Crystal	Symmetry	Functional	Elongation of the equilibrium morphology	Wulff shape flatness	Largest {hkl} Wulff area fraction [%]	Weighted surface energy of the Wulff shape [J m-2]	Formation energy of a 5-nanometer particle [eV/atom]	Sphericity of the Wulff shape
ordered ScSe<sub>0.75</sub>S<sub>0.25</sub>	Cmmm, #65	r²SCAN	1.01	1.01	67	0.541	-1.792	0.81